| formula | space group | functional | magnetic moment [μ_B/atom] |
|---|---|---|---|
| Mn2Pd3Al | P2/m, #10 | DFT (r2SCAN) | 0.0 |
| K2WCl6 | C2/m, #12 | r2SCAN+U+rVV10 | 0.0 |
| LaCrAl4 | Pmma | DFT (r2SCAN) | 0.5 |
| EuAg5In | Pnma, #62 | DFT (r2SCAN) | 0.0 |
| Mg2FeF6 | P42/mnm | r2SCAN+U | 0.4 |
| Ba3RuO7 | P4/mbm, #127 | DFT (r2SCAN) | 0.0 |
| Cs2NiRh2Se4 | Fmmm, #69 | r2SCAN+rVV10 | 0.0 |
| CrRh2Pt8 | C2/m, #12 | DFT (r2SCAN) | 0.0 |
| Ca3GdTi4O12 | Pm, #6 | r2SCAN+U | 0.3 |
| Sr10MgRu4O20 | I4/m, #87 | DFT (r2SCAN) | 0.0 |
| MoFeP | P21/m, #11 | DFT (r2SCAN) | 0.0 |
| Ti5CrCo6 | Cmmm, #65 | DFT (r2SCAN) | 0.6 |